Calculated properties

Calculations on Ba2 O6 Pb1 Sn1 in Fm-3m ((001)-plane biaxial strain: +1%) with PET-MAD-S 1.6+D3(BJ) (machine-learned potential) yield a ΔE vs. the undeformed cell of 2.701 meV/atom and an average in-plane stress (tensile positive) of 2.853 GPa. Calculations on C1 Rh2 W2 in R-3m ((0001)-plane biaxial strain: -0.75%) with PET-OMAD-S (machine-learned potential) yield a ΔE vs. the undeformed cell of 2.454 meV/atom and an average in-plane stress (tensile positive) of -4.163 GPa. With PET-OMat-S (machine-learned potential), we obtain for Al2 Hf1 O6 Sr1 in Imm2 ((100)-plane biaxial strain: +3%) a ΔE vs. the undeformed cell of 21.16 meV/atom and an average in-plane stress (tensile positive) of 10.01 GPa. Calculations on Ga5 In1 N6 in Cm ((001)-plane biaxial strain: +3%) with GFN1-xTB (tight binding) yield a ΔE vs. the undeformed cell of 11.70 meV/atom and an average in-plane stress (tensile positive) of 4.433 GPa. With PBE, we obtain for NaH6TeO6F in R3 (-2.4% uniaxial strain along [0001]) a ΔE vs. the undeformed cell of 1.043 meV/atom and a uniaxial stress σ (positive in tension) of -1.280 GPa. With r2SCAN+rVV10, we obtain for graphite (C) in P6_3/mmc ((0001)-plane biaxial strain: +2%) a ΔE vs. the undeformed cell of 26.80 meV/atom and an average in-plane stress (tensile positive) of 23.47 GPa. Calculations on CoFe in Amm2 (+2.4% biaxial strain in the (100) plane) with PBEsol (remark: doubtful) yield a ΔE vs. the undeformed cell of 14.86 meV/atom. Calculations on 14H-SiC in P3m1 (+1.6% uniaxial strain along [1-100], other dimensions held) with PET-OMat-S (machine-learned potential) yield a ΔE vs. the undeformed cell of 3.887 meV/atom and a uniaxial stress σ (positive in tension) of 7.357 GPa. Calculations on cubic BaZrO3 (+1.6% axial strain in the [111] direction) with rigid-ion Morse (force field) yield a ΔE vs. the undeformed cell of 2.512 meV/atom and a uniaxial stress σ (positive in tension) of 3.416 GPa. With EAM (force field), we obtain for Ni1 Pd1 Pt2 in Pmmm (-3.6% [010] uniaxial strain, lateral dimensions fixed) a ΔE vs. the undeformed cell of 16.66 meV/atom and a uniaxial stress σ (positive in tension) of -10.79 GPa. Calculations on Co6 Ta1 Ti1 in P4/mmm (-1.5% axial strain in the [100] direction) with EAM (force field) yield a ΔE vs. the undeformed cell of 0.902 meV/atom and a uniaxial stress σ (positive in tension) of -1.512 GPa. With PET-OMat-S (machine-learned potential), we obtain for Ge1 Ni2 Pt2 Si3 in Pm ((001)-plane biaxial strain: -0.8%) a ΔE vs. the undeformed cell of 1.423 meV/atom and an average in-plane stress (tensile positive) of -2.042 GPa. Calculations on O3 Pb1 Ti1 in R3m (+1% axial strain in the [0001] direction) with PBEsol yield a ΔE vs. the undeformed cell of 0.557 meV/atom and a uniaxial stress σ (positive in tension) of 1.746 GPa. Calculations on B6 La3 Ru8 in Fmmm (shear strain of +5.4% between the [100] and [001] directions) with PET-OMat-S (machine-learned potential) yield a ΔE vs. the undeformed cell of 9.653 meV/atom and a tangential stress of 4.001 GPa. With PET-OMAD-S (machine-learned potential), we obtain for Nb1 Ru3 Ta2 in P4/mmm ((001)-plane biaxial strain: -2%) a ΔE vs. the undeformed cell of 7.890 meV/atom and an average in-plane stress (tensile positive) of -4.510 GPa. Calculations on Li4TaBiNb2O12 in R3 (-1.5% uniaxial strain along [0001]) with optB88-vdW (remark: doubtful: it includes the strain energy of another functional's geometry) yield a ΔE vs. the undeformed cell of 3.291 meV/atom. With GFN1-xTB (tight binding), we obtain for Mo1 Se4 W1 in P-3m1 ((0001)-plane biaxial strain: +1.5%) a ΔE vs. the undeformed cell of 4.709 meV/atom and an average in-plane stress (tensile positive) of 2.526 GPa. With PBE, we obtain for Hg4 S2 Se1 Te1 in P3m1 (biaxially strained by -3% in the (11-20) plane, cell otherwise fixed) a ΔE vs. the undeformed cell of 17.26 meV/atom and an average in-plane stress (tensile positive) of -3.169 GPa. With optB88-vdW, we obtain for demicheleite-(Cl) (BiSCl) in Pnma (+4.5% [001] uniaxial strain, lateral dimensions fixed) a ΔE vs. the undeformed cell of 3.699 meV/atom and a uniaxial stress σ (positive in tension) of 0.878 GPa. With r2SCAN+rVV10, we obtain for Cl6 W1 in Im-3m ((001)-plane biaxial strain: +1%) a ΔE vs. the undeformed cell of 0.018 meV/atom and an average in-plane stress (tensile positive) of 0.217 GPa. Calculations on Mn1 S1 in P6_3/mmc (shear strain of +1.12% between the [1-100] and [0001] directions) with PBEsol (remark: doubtful: it includes the strain energy of another functional's geometry) yield a ΔE vs. the undeformed cell of -0.087 meV/atom. Calculations on Mo3 Te8 W1 in Pmm2 (+1% axial strain in the [001] direction) with rev-vdW-DF2 yield a ΔE vs. the undeformed cell of 0.879 meV/atom and a uniaxial stress σ (positive in tension) of 1.127 GPa. Calculations on Hg1 Se1 Te1 Zn1 in Pmm2 ((100)-plane biaxial strain: -1%) with Stillinger-Weber (force field) yield a ΔE vs. the undeformed cell of 1.318 meV/atom and an average in-plane stress (tensile positive) of -0.749 GPa. With PET-OMat-S (machine-learned potential), we obtain for hexagonal FeSe ((0001)-plane biaxial strain: -0.75%) a ΔE vs. the undeformed cell of 0.833 meV/atom and an average in-plane stress (tensile positive) of -1.013 GPa. Calculations on γ-GaSe ((0001)-plane biaxial strain: +2%) with PET-OMAD-S+D3(BJ) (machine-learned potential) yield a ΔE vs. the undeformed cell of 6.271 meV/atom and an average in-plane stress (tensile positive) of 2.136 GPa. With r2SCAN+D3(BJ)-ATM, we obtain for an isolated sheet of Cl6 Na1 Nb1 (biaxial strain ε∥ = +1.5%) a ΔE vs. the undeformed cell of 0.737 meV/atom and an avg. in-plane σ2D (tension > 0) of 0.277 N/m. With SevenNet-0 (machine-learned potential), we obtain for C1 N1 Ta1 W1 in Cm (+4.5% axial strain in the [010] direction) a ΔE vs. the undeformed cell of 22.28 meV/atom and a uniaxial stress σ (positive in tension) of 14.21 GPa. Calculations on SnSi11 in C222 (-1.5% biaxial strain in the (001) plane) with r²SCAN (remark: doubtful) yield a ΔE vs. the undeformed cell of 5.540 meV/atom. Calculations on B2 PdMn ((110)-plane biaxial strain: +3%) with SevenNet-0 (machine-learned potential) yield a ΔE vs. the undeformed cell of 16.57 meV/atom and an average in-plane stress (tensile positive) of 5.467 GPa. Calculations on Au3 Co2 In3 in P3m1 (+3% [0001] uniaxial strain, lateral dimensions fixed) with LDA (remark: doubtful) yield a ΔE vs. the undeformed cell of 5.862 meV/atom. With r2SCAN+rVV10, we obtain for Cd2 Se1 Te1 in R3m ((0001)-plane biaxial strain: +2%) a ΔE vs. the undeformed cell of 5.943 meV/atom and an average in-plane stress (tensile positive) of 1.496 GPa. Calculations on Ge1 Pd1 Pt1 Si1 in Pm (+2.4% [100] uniaxial strain, lateral dimensions fixed) with PET-OMat-S (machine-learned potential) yield a ΔE vs. the undeformed cell of 5.625 meV/atom and a uniaxial stress σ (positive in tension) of 4.528 GPa.